LiPaPd2As2 (P-3m1) by r2SCAN -> non-SOC r2SCAN band gap 0.37 eV
MgZn7O8 (Cm) by r2SCAN -> non-SOC r2SCAN band gap 1.54 eV